DFT results

GGA-PBEsol run on fcc Re finished: density of states within about 0.2 eV of the Fermi energy = 0.863 states/eV per atom, ⟨vF⟩ = 7.237 10⁵ m/s, direction-averaged Drude plasma frequency = 9.405 eV, mean ρ0 × λ over crystal directions = 4.567 10⁻¹⁶ Ω m²
GGA-PBEsol run on ordered Sc0.75Al0.25N (space group Cmmm, #65) finished: calculated smallest direct gap = 0.164 eV
MACE-MPA-0 (machine-learned potential) run on ordered In0.5Ga0.5Se, isolated sheet, ε_biax = +4% in plane finished: energy difference ΔE with respect to the unstrained lattice = 23.67 meV atom⁻¹, avg. in-plane σ2D (tension > 0) = 2.506 N/m
r²SCAN run on Y2ScGaN4 (space group P4mm, #99) finished: volume = 12.9 Å³/atom